Calculations on a surface Co atom (bonded to 9 Co, and to C of the adsorbate; level with the adsorbate-free surface's top heavy atom; one of 2 alike) beside reacted EtI (split into C2H5 (on Co) and I (on Co)) on adsorbate-free Co(0001) (coverage 1.19 per nm²) with r2SCAN+rVV10 (remark: other products may be lower) yield a length of the shortest cobalt–cobalt bond of 2.42 Å, a d_max(Co–Co) of 2.50 Å and a Co–C bond length to the adsorbate of 2.17 Å.